formula; space group; theory; bulk modulus [GPa]
MgCdZn2O4; P3m1; PBEsol; 127
ordered PdGe0.5Si0.5; Pmn2_1; PET-OMAD-S (machine-learned potential); 147